Computed values

Q: What does r2SCAN + spin-orbit coupling give for monoclinic NaBS$_{4}$O$_{14}$ (P2$_{1}$/c)?
A: The valence-band spin splitting is 0.00 meV, the VB spin-splitting coefficient α is 0.00 eV Å, the conduction-band spin splitting Δ$_{c}$ is 0.00 meV and the conduction band spin splitting parameter α$_{c}$ is 0.00 eV Å.

Q: What does r2SCAN + spin-orbit coupling give for AsSe6IF6 (P2/c)?
A: The valence-band spin splitting is 0.00 meV, the VB spin-splitting coefficient α is 0.00 eV Å, the conduction-band spin splitting Δ$_{c}$ is 0.00 meV and the conduction band spin splitting parameter α$_{c}$ is 0.00 eV Å.

Task: estimate the r2SCAN + spin-orbit coupling result for triclinic AlPSeS$_{3}$ (P1).
Answer: valence-band spin splitting 0.00 meV, VB spin-splitting coefficient α 0.07 eV Å and conduction-band spin splitting Δ$_{c}$ 0.00 meV

Q: What does r2SCAN + spin-orbit coupling give for monoclinic ScBeRbO$_{3}$ (P2$_{1}$/m)?
A: The valence-band spin splitting is 0.00 meV, the VB spin-splitting coefficient α is 0.00 eV Å, the conduction-band spin splitting Δ$_{c}$ is 0.00 meV and the conduction band spin splitting parameter α$_{c}$ is 0.00 eV Å.

Task: estimate the r2SCAN + spin-orbit coupling result for monoclinic FrPN$_{2}$ (C2/c).
Answer: valence-band spin splitting 0.00 meV, VB spin-splitting coefficient α 0.00 eV Å, conduction-band spin splitting Δ$_{c}$ 0.00 meV and conduction band spin splitting parameter α$_{c}$ 0.00 eV Å

Q: What does r2SCAN + spin-orbit coupling give for Y2GeMoO8 (I-4)?
A: The valence-band spin splitting is 10 meV and the conduction-band spin splitting Δ$_{c}$ is 0.00 meV.

Task: estimate the r2SCAN + spin-orbit coupling result for rhombohedral Lu$_{2}$GeI$_{2}$ (R$\bar{3}$m).
Answer: valence-band spin splitting 0.00 meV, VB spin-splitting coefficient α 0.00 eV Å, conduction-band spin splitting Δ$_{c}$ 0.00 meV and conduction band spin splitting parameter α$_{c}$ 0.00 eV Å

Q: What does r2SCAN + spin-orbit coupling give for monoclinic IrAsS$_{4}$ (C2/m)?
A: The valence-band spin splitting is 0.00 meV, the VB spin-splitting coefficient α is 0.00 eV Å, the conduction-band spin splitting Δ$_{c}$ is 0.00 meV and the conduction band spin splitting parameter α$_{c}$ is 0.00 eV Å.

Task: estimate the r2SCAN + spin-orbit coupling result for monoclinic C$_{2}$HO$_{2}$Cl$_{3}$ (P2$_{1}$/c).
Answer: valence-band spin splitting 0.00 meV, VB spin-splitting coefficient α 0.00 eV Å, conduction-band spin splitting Δ$_{c}$ 0.00 meV and conduction band spin splitting parameter α$_{c}$ 0.00 eV Å

Task: estimate the r2SCAN + spin-orbit coupling result for monoclinic AgK$_{4}$Rb$_{3}$Cl$_{8}$ (C2/m).
Answer: valence-band spin splitting 0.00 meV, VB spin-splitting coefficient α 0.00 eV Å, conduction-band spin splitting Δ$_{c}$ 0.00 meV and conduction band spin splitting parameter α$_{c}$ 0.00 eV Å

Q: What does r2SCAN + spin-orbit coupling give for RbAuThS3 (Cmcm)?
A: The valence-band spin splitting is 0.00 meV, the VB spin-splitting coefficient α is 0.00 eV Å, the conduction-band spin splitting Δ$_{c}$ is 0.00 meV and the conduction band spin splitting parameter α$_{c}$ is 0.00 eV Å.

Q: What does r2SCAN + spin-orbit coupling give for tetragonal AlAc$_{2}$KO$_{5}$ (I4/mcm)?
A: The valence-band spin splitting is 0.00 meV, the VB spin-splitting coefficient α is 0.00 eV Å, the conduction-band spin splitting Δ$_{c}$ is 0.00 meV and the conduction band spin splitting parameter α$_{c}$ is 0.00 eV Å.